DFT results

At the r2SCAN level, a neutral Hf-on-Ti antisite in HfTi2NbN4 [P-1] (32-atom cell) shows an average outward breathing displacement of the defect's nearest neighbours of 0.029 Å and a largest displacement magnitude among host-lattice atoms of 0.118 Å. According to PBE, neutral Mg_Te in wurtzite magnesium telluride (-0.5% biaxial strain in the (0001) plane, 36-atom supercell) has an average outward breathing displacement of the defect's nearest neighbours of 0.147 Å and a largest displacement magnitude among host-lattice atoms of 0.466 Å. According to PBE, neutral v_Al in rhombohedral ordered Ga0.5Al0.5As0.5Sb0.5 [R3m] (28-atom supercell, +0.8% in-plane biaxial strain, (0001)-oriented in the ordered crystal's frame) has an average outward breathing displacement of the defect's nearest neighbours of -0.119 Å and a largest displacement magnitude among host-lattice atoms of 0.351 Å. According to PBEsol, neutral v_Lu in monoclinic LuGaO3 [C2/m] (simulation box of 30 atoms) has an average outward breathing displacement of the defect's nearest neighbours of 0.255 Å and a largest displacement magnitude among host-lattice atoms of 0.635 Å. At the r2SCAN level, neutral Ti_Ta in orthorhombic TiTaAl6 [Cmmm] (simulation box of 32 atoms) shows an average outward breathing displacement of the defect's nearest neighbours of -0.008 Å and a largest displacement magnitude among host-lattice atoms of 0.017 Å. At the r2SCAN level, a neutral Si vacancy in LuScSi2O7 [C2] (33-atom cell) shows an average outward breathing displacement of the defect's nearest neighbours of 0.201 Å and a largest displacement magnitude among host-lattice atoms of 0.700 Å. At the PBEsol level, neutral v_Al (site 3 of 3) in D023 zirconium trialuminide (simulation box of 32 atoms) shows an average outward breathing displacement of the defect's nearest neighbours of -0.016 Å and a largest displacement magnitude among host-lattice atoms of 0.058 Å. According to PBEsol, neutral v_Cu in hexagonal CoCu [P-6m2] (simulation box of 36 atoms) has an average outward breathing displacement of the defect's nearest neighbours of -0.033 Å and a largest displacement magnitude among host-lattice atoms of 0.042 Å. According to PBE, neutral v_Al in gahnite (zinc aluminate) (simulation box of 28 atoms) has an average outward breathing displacement of the defect's nearest neighbours of 0.195 Å and a largest displacement magnitude among host-lattice atoms of 0.214 Å. At the PBEsol level, neutral v_Al (site 3 of 3) in rhombohedral aluminum(III) oxide (Al2O3) [R-3] (simulation box of 40 atoms) shows an average outward breathing displacement of the defect's nearest neighbours of 0.133 Å and a largest displacement magnitude among host-lattice atoms of 0.178 Å. At the r2SCAN level, a neutral Al vacancy (next to 1 As and 3 Sb) in Al2AsSb [R3m] (28-atom cell) shows an average outward breathing displacement of the defect's nearest neighbours of -0.302 Å and a largest displacement magnitude among host-lattice atoms of 0.393 Å. According to PBEsol, a neutral Mn-on-V antisite in MnVO4 [Cmmm] (24-atom cell) has an average outward breathing displacement of the defect's nearest neighbours of 0.001 Å and a largest displacement magnitude among host-lattice atoms of 0.028 Å.